DFT results

compound  case  theory  remark  log10 of the reaction rate per bond in s⁻¹ at 25 °C, in equilibrium with the gas at 1 bar
amorphous La₂Si₂O₇ network  reaction La-O + CH3OH → La-OCH3 + H-O of one molecule with one La-O bond, breaking one 2.16 Å bond picked so that both TS and product lie low in energy, where the target La has 6 bonds to O and the outgoing O has 3 to La, the breaking one meeting the others at 127° and 138°  transition-state theory on r²SCAN+rVV10  not checked against measurements; a learned potential made the glass; other bonds change too; may be several orders of magnitude too high; the search is unsure in glasses with a metal; the attacked bond doesn't fully break; no tunnelling or back reaction  0.9
amorphous GeSe  reaction Ge-Ge + CH3OH → Ge-OCH3 + H-Ge of one molecule with one Ge-Ge bond, at one 2.72 Å bond picked as typical, with the attacked Ge bonded to 2 Se and 1 Ge, and the leaving Ge to 2 Se and 2 Ge at angles of 114°, 115° and 127° to the bond  transition-state theory on r²SCAN+rVV10  not checked against measurements; a learned potential made the glass; may be several orders of magnitude too high; includes a lasting rearrangement of the glass; no tunnelling or back reaction  -27.5